Formula  Space group  Functional  Result
LiCa2C12As  P-3m1  r²SCAN  phonon-limited resistivity along the most conductive direction at room temperature 4.49 uOhm cm; resistivity anisotropy ρ<sub>max</sub>/ρ<sub>min</sub> 22.34; r2SCAN electron-phonon resistivity at 77 K in the Ziman approximation 0.50 uOhm cm; phonon-limited (1/ρ)(dρ/dT) at room temperature from r2SCAN 0.657 % per K; τ<sub>Drude</sub> (300 K, r2SCAN) 35.8 fs; ħω_p (r²SCAN) 4.55 eV
Co6 Ga1 Ni9  P-6m2  GGA-PBEsol  phonon-limited resistivity along the most conductive direction at room temperature 5.44 uOhm cm; average current spin polarisation with electron–phonon scattering alone 87 %; abs(mean current spin polarization), e–ph scattering only 87 %; max. current spin polarization P<sub>max</sub> over all directions (e–ph scattering only) 96 %
Mg1 Na3 P1  P4/nmm  GGA-PBEsol  phonon-limited resistivity along the most conductive direction at room temperature 10.11 uOhm cm; resistivity anisotropy ρ<sub>max</sub>/ρ<sub>min</sub> 14.01; phonon-limited electrical resistivity at 77 K from the Ziman formula 2.85 uOhm cm; phonon-limited (1/ρ)(dρ/dT) at room temperature 0.349 % per K; electron mean free time in the Drude model at room temperature 34.5 fs; DFT-PBEsol intraband plasma frequency 3.11 eV
Al1 Rh4 Zn3  Im-3m  GGA-PBEsol  phonon-limited resistivity along the most conductive direction at room temperature 4.74 uOhm cm; resistivity anisotropy ρ<sub>max</sub>/ρ<sub>min</sub> 1.00; phonon-limited electrical resistivity at 77 K from the Ziman formula 0.75 uOhm cm; phonon-limited (1/ρ)(dρ/dT) at room temperature 0.362 % per K; electron mean free time in the Drude model at room temperature 27.9 fs; DFT-PBEsol intraband plasma frequency 6.08 eV
Mo2 V1  P-3m1  GGA-PBEsol  phonon-limited resistivity along the most conductive direction at room temperature 4.16 uOhm cm; resistivity anisotropy ρ<sub>max</sub>/ρ<sub>min</sub> 1.28; phonon-limited electrical resistivity at 77 K from the Ziman formula 0.44 uOhm cm; phonon-limited (1/ρ)(dρ/dT) at room temperature 0.396 % per K; electron mean free time in the Drude model at room temperature 19.1 fs; DFT-PBEsol intraband plasma frequency 7.26 eV
Co3 Fe4  I4/mmm  GGA-PBEsol  phonon-limited resistivity along the most conductive direction at room temperature 2.43 uOhm cm; average current spin polarisation with electron–phonon scattering alone 94 %; abs(mean current spin polarization), e–ph scattering only 94 %; max. current spin polarization P<sub>max</sub> over all directions (e–ph scattering only) 96 %
Mg7In4  P-6m2  r²SCAN  phonon-limited resistivity along the most conductive direction at room temperature 9.15 uOhm cm
Mn2FeB4  Immm  GGA-PBEsol  phonon-limited resistivity along the most conductive direction at room temperature 56.63 uOhm cm; average current spin polarisation with electron–phonon scattering alone 45 %; abs(mean current spin polarization), e–ph scattering only 45 %; max. current spin polarization P<sub>max</sub> over all directions (e–ph scattering only) 54 %